DFT results

F2 O2 Sn1 Zn1 (space group Pmmm, #47) | r2SCAN | bulk modulus K 153 GPa